| Compound | Case | Method | Remark | Quadrupole coupling C_Q of ¹⁷O [MHz] |
|---|---|---|---|---|
| amorphous InGaZnO4 (cooled at 3 K/ps) | O atom (bonded to 3 In and 1 Ga; 3.76 Å from the defect) at an O vacancy (charge 0; the missing O was bonded to 2 In and 1 Ga; nearest metals Ga at 1.5 Å, In at 1.8 Å, In at 2.4 Å, Zn at 3.2 Å and Zn at 3.2 Å) | LAK on r2SCAN geometries | such values missed their lab check; a learned potential made the glass | -2.40 |